Calculated properties

G0W0@ωB97X-D3(BJ)//ωB97X-D3(BJ) predicts that gaseous CuCp(SMe2) (name: (cyclopentadienyl)(dimethyl sulfide)copper) (remark: not checked against measurements) has an E_B of occupied level 13 (numbered from the HOMO, degenerate levels grouped) of 16.0 eV, an E_B of occupied level 14 (numbered from the HOMO, degenerate levels grouped) of 16.6 eV, an E_B of occupied level 15 (numbered from the HOMO, degenerate levels grouped) of 17.1 eV, an E_B of occupied level 16 (numbered from the HOMO, degenerate levels grouped) of 20.5 eV, an E_B of occupied level 17 (numbered from the HOMO, degenerate levels grouped) of 21.5 eV and an E_B of occupied level 18 (numbered from the HOMO, degenerate levels grouped) of 23.5 eV.

G0W0@ωB97X-D3(BJ)//ωB97X-D3(BJ) gives gaseous Si(NMe2)3(NEtMe) (name: tris(dimethylamino)(ethylmethylamino)silane) an E_B of occupied level 13 (numbered from the HOMO, degenerate levels grouped) of 15.4 eV, an E_B of occupied level 14 (numbered from the HOMO, degenerate levels grouped) of 16.2 eV, an E_B of occupied level 15 (numbered from the HOMO, degenerate levels grouped) of 17.2 eV, an E_B of occupied level 16 (numbered from the HOMO, degenerate levels grouped) of 19.4 eV and an E_B of occupied level 17 (numbered from the HOMO, degenerate levels grouped) of 20.0 eV.

G0W0@ωB97X-D3(BJ)//ωB97X-D3(BJ) predicts that gaseous PdCp(OH) (name: (cyclopentadienyl)(hydroxo)palladium) (remark: not checked against measurements; a ground state's spin is unsure) has an E_B of occupied level 13 (numbered from the HOMO, degenerate levels grouped) of 13.5 eV, an E_B of occupied level 14 (numbered from the HOMO, degenerate levels grouped) of 13.7 eV, an E_B of occupied level 15 (numbered from the HOMO, degenerate levels grouped) of 14.2 eV, an E_B of occupied level 16 (numbered from the HOMO, degenerate levels grouped) of 14.4 eV, an E_B of occupied level 17 (numbered from the HOMO, degenerate levels grouped) of 15.2 eV and an E_B of occupied level 18 (numbered from the HOMO, degenerate levels grouped) of 18.0 eV.

G0W0@ωB97X-D3(BJ)//ωB97X-D3(BJ) gives gaseous NbCl5(CO) (name: carbonylpentachloroniobium) (remark: not checked against measurements) an E_B of occupied level 13 (numbered from the HOMO, degenerate levels grouped) of 25.5 eV and an E_B of occupied level 14 (numbered from the HOMO, degenerate levels grouped) of 37.1 eV.

G0W0@ωB97X-D3(BJ)//ωB97X-D3(BJ) predicts that gaseous RuF(NH2) (name: amidofluororuthenium) (remark: not checked against measurements) has an E_B of occupied level 13 (numbered from the HOMO, degenerate levels grouped) of 14.8 eV, an E_B of occupied level 14 (numbered from the HOMO, degenerate levels grouped) of 15.7 eV, an E_B of occupied level 15 (numbered from the HOMO, degenerate levels grouped) of 16.4 eV, an E_B of occupied level 16 (numbered from the HOMO, degenerate levels grouped) of 16.8 eV, an E_B of occupied level 17 (numbered from the HOMO, degenerate levels grouped) of 25.9 eV and an E_B of occupied level 18 (numbered from the HOMO, degenerate levels grouped) of 26.4 eV.

G0W0@ωB97X-D3(BJ)//ωB97X-D3(BJ) predicts that gaseous RhCp(CO)(NCMe) (name: (acetonitrile)(carbonyl)(cyclopentadienyl)rhodium) (remark: not checked against measurements) has an E_B of occupied level 13 (numbered from the HOMO, degenerate levels grouped) of 16.5 eV, an E_B of occupied level 14 (numbered from the HOMO, degenerate levels grouped) of 17.2 eV, an E_B of occupied level 15 (numbered from the HOMO, degenerate levels grouped) of 17.6 eV, an E_B of occupied level 16 (numbered from the HOMO, degenerate levels grouped) of 17.6 eV, an E_B of occupied level 17 (numbered from the HOMO, degenerate levels grouped) of 17.8 eV and an E_B of occupied level 18 (numbered from the HOMO, degenerate levels grouped) of 22.1 eV.

G0W0@ωB97X-D3(BJ)//ωB97X-D3(BJ) predicts that gaseous ScH(NEtMe)2 (name: bis(ethylmethylamido)hydridoscandium) (remark: not checked against measurements) has an E_B of occupied level 13 (numbered from the HOMO, degenerate levels grouped) of 15.0 eV, an E_B of occupied level 14 (numbered from the HOMO, degenerate levels grouped) of 15.5 eV, an E_B of occupied level 15 (numbered from the HOMO, degenerate levels grouped) of 15.9 eV, an E_B of occupied level 16 (numbered from the HOMO, degenerate levels grouped) of 19.1 eV, an E_B of occupied level 17 (numbered from the HOMO, degenerate levels grouped) of 21.4 eV and an E_B of occupied level 18 (numbered from the HOMO, degenerate levels grouped) of 23.8 eV.

G0W0@ωB97X-D3(BJ)//ωB97X-D3(BJ) predicts that gaseous MoCl(PMe3)2 (name: chlorobis(trimethylphosphine)molybdenum) (remark: not checked against measurements) has an E_B of occupied level 13 (numbered from the HOMO, degenerate levels grouped) of 12.1 eV, an E_B of occupied level 14 (numbered from the HOMO, degenerate levels grouped) of 13.9 eV, an E_B of occupied level 15 (numbered from the HOMO, degenerate levels grouped) of 14.2 eV, an E_B of occupied level 16 (numbered from the HOMO, degenerate levels grouped) of 14.5 eV, an E_B of occupied level 17 (numbered from the HOMO, degenerate levels grouped) of 15.0 eV and an E_B of occupied level 18 (numbered from the HOMO, degenerate levels grouped) of 15.4 eV.

G0W0@ωB97X-D3(BJ)//ωB97X-D3(BJ) gives gaseous AlOF2 (name: difluorooxoaluminium) (remark: not checked against measurements) an E_B of occupied level 13 (numbered from the HOMO, degenerate levels grouped) of 37.1 eV.

G0W0@ωB97X-D3(BJ)//ωB97X-D3(BJ) predicts that gaseous CoI(CO) (name: carbonyliodocobalt) (remark: not checked against measurements) has an E_B of occupied level 13 (numbered from the HOMO, degenerate levels grouped) of 17.3 eV, an E_B of occupied level 14 (numbered from the HOMO, degenerate levels grouped) of 20.0 eV, an E_B of occupied level 15 (numbered from the HOMO, degenerate levels grouped) of 20.0 eV, an E_B of occupied level 16 (numbered from the HOMO, degenerate levels grouped) of 20.3 eV and an E_B of occupied level 17 (numbered from the HOMO, degenerate levels grouped) of 36.3 eV.

G0W0@ωB97X-D3(BJ)//ωB97X-D3(BJ) predicts that gaseous TeO2F (name: fluorodioxotellurium) (remark: not checked against measurements) has an E_B of occupied level 13 (numbered from the HOMO, degenerate levels grouped) of 20.8 eV, an E_B of occupied level 14 (numbered from the HOMO, degenerate levels grouped) of 29.0 eV, an E_B of occupied level 15 (numbered from the HOMO, degenerate levels grouped) of 29.7 eV, an E_B of occupied level 16 (numbered from the HOMO, degenerate levels grouped) of 30.4 eV, an E_B of occupied level 17 (numbered from the HOMO, degenerate levels grouped) of 32.0 eV and an E_B of occupied level 18 (numbered from the HOMO, degenerate levels grouped) of 37.0 eV.

G0W0@ωB97X-D3(BJ)//ωB97X-D3(BJ) gives gaseous Si(NEt2)(OMe)3 (name: (diethylamino)trimethoxysilane) an E_B of occupied level 13 (numbered from the HOMO, degenerate levels grouped) of 14.6 eV, an E_B of occupied level 14 (numbered from the HOMO, degenerate levels grouped) of 14.9 eV, an E_B of occupied level 15 (numbered from the HOMO, degenerate levels grouped) of 15.3 eV, an E_B of occupied level 16 (numbered from the HOMO, degenerate levels grouped) of 15.5 eV, an E_B of occupied level 17 (numbered from the HOMO, degenerate levels grouped) of 16.0 eV and an E_B of occupied level 18 (numbered from the HOMO, degenerate levels grouped) of 16.4 eV.